formula & symmetry & theory & result \\
\hline
In$_3$Ni$_2$Sr$_3$ & C2/m, #12 & r2SCAN meta-GGA & interband ε2 (3 eV) 7.0; interband ε2 (5 eV) 3.6 \\
AlGa$_3$Sr$_4$ & Pmm2, #25 & r2SCAN meta-GGA & interband ε2 (3 eV) 6.6; interband ε2 (5 eV) 5.3 \\
InGaBi & P21/m & r2SCAN+rVV10 & interband ε2 (3 eV) 8.4; interband ε2 (5 eV) 3.0 \\
Ta6Nb5W & Immm & r2SCAN meta-GGA & interband ε2 (3 eV) 18; interband ε2 (5 eV) 22 \\
AgSSe & P2/m, #10 & r2SCAN meta-GGA & interband ε2 (0.5 eV) 14; interband ε2 (0.75 eV) 7.0; interband ε2 (1 eV) 3.3; interband ε2 (1.25 eV) 4.4; interband ε2 (1.5 eV) 5.0; interband ε2 (2 eV) 3.5 \\
Mg6AuSn & P4/mmm & r2SCAN meta-GGA & interband ε2 (0.5 eV) 106; interband ε2 (0.75 eV) 40; interband ε2 (1 eV) 27; interband ε2 (1.25 eV) 38; interband ε2 (1.5 eV) 34; interband ε2 (2 eV) 20 \\
ScRuB4 & Pbam & r2SCAN meta-GGA & interband ε2 (3 eV) 16; interband ε2 (5 eV) 9.2 \\
AgHf$_4$Pt & P4/mmm, #123 & r2SCAN meta-GGA & interband ε2 (3 eV) 18; interband ε2 (5 eV) 8.7 \\
NbSi$_4$W & C2/m, #12 & r2SCAN meta-GGA & interband ε2 (0.5 eV) 18; interband ε2 (0.75 eV) 19; interband ε2 (1 eV) 15; interband ε2 (1.25 eV) 9.5; interband ε2 (1.5 eV) 9.2; interband ε2 (2 eV) 10 \\
CuInSe$_3$Ti & P2$_1$/m, #11 & r2SCAN meta-GGA & interband ε2 (0.5 eV) 5.0; interband ε2 (0.75 eV) 6.2; interband ε2 (1 eV) 8.1; interband ε2 (1.25 eV) 7.6; interband ε2 (1.5 eV) 12; interband ε2 (2 eV) 14 \\
AgNSc$_3$ & Imma, #74 & r2SCAN meta-GGA & interband ε2 (0.5 eV) 19; interband ε2 (0.75 eV) 16; interband ε2 (1 eV) 18; interband ε2 (1.25 eV) 17; interband ε2 (1.5 eV) 15; interband ε2 (2 eV) 13 \\
AlMgRh$_4$Zn$_2$ & P4/mmm, #123 & r2SCAN meta-GGA & interband ε2 (0.5 eV) 26; interband ε2 (0.75 eV) 22; interband ε2 (1 eV) 18; interband ε2 (1.25 eV) 12; interband ε2 (1.5 eV) 11; interband ε2 (2 eV) 13 \\